## TiMoSeTe3 in P-6m2, no. 187, same cell size and shape as NbMoSeTe3
rev-vdW-DF2 results
density of states within about 0.4 eV of the Fermi level: 0.531 states/eV per atom

## Sc3RuCoAl3Ga in Pm, no. 6, ordered Pm structure with 33% unlike-atom pairs
DFT-r2SCAN results
density of states within about 0.4 eV of the Fermi level: 0.533 states/eV per atom